orthorhombic lithium calcium aluminum silicide LiCa₂AlSi₂(010) surface (Pmc2₁) / r²SCAN / workfunction: 2.25 eV
tetragonal sodium tungsten silicide NaW₃Si₆(001) surface (P4/mmm) / r²SCAN+rVV10 / workfunction: 2.70 eV
Y2ZnAl3 (Fmmm), (111) surface / r²SCAN / workfunction: 3.79 eV
A15 Nb3Pt (Pm-3n), (110) surface / r²SCAN / workfunction: 3.99 eV
Zr4MoGe3 (I4/mcm), (112) surface / LDA / workfunction: 4.07 eV
trigonal InZr₂CS₂(0001) surface (P-3m1) / r²SCAN / workfunction: 3.76 eV
Hf16AgC12S8 (R-3m), (0001) surface / r²SCAN / workfunction: 5.11 eV
rhombohedral gallium titanium nitride Ga₂Ti₄N₃(0001) surface (R-3m) / r²SCAN / workfunction: 4.22 eV